DFT results

Within r2SCAN, CrAl4C4 (space group #194) (remark: the magnetic order is undecided) is found to have a maximum atomic magnetic moment μ_max of 1.56 Bohr magnetons, a J_s of 0.20 T, a magnitude of the spin polarization at the Fermi level of 40 % and an energetic preference for ferromagnetism over the lowest-lying alternative ordering of 1 meV per magnetic atom.